{"formula": "antiperovskite Ca₃GeN", "xc": "HSE06 hybrid DFT", "average DOS within approximately ±0.4 eV of the Fermi level [states/eV per atom]": 0.549}
{"formula": "Ir₃ZrMg₂", "sg": "P2/m", "case": "hafnium at the zirconium position (Hf(Zr)), 1/8 substitution", "xc": "optB88-vdW", "average DOS within approximately ±0.4 eV of the Fermi level [states/eV per atom]": 0.309}